Task: estimate the DD-r²SCAN result for an Al substitutional on Hf (AlHf) in baddeleyite-type hafnium oxide (net spin 1 μB at charge 0 and 0 μB at charge -1) (remark: the same atoms are lower as another defect; the host also self-traps holes; from an extrapolated curve; such barriers missed their lab check, and real ones can be far lower).
Answer: classical activation energy for hole capture at charge -1, from the CC diagram 0.00 eV and Marcus barrier for hole capture in charge state -1 0.00 eV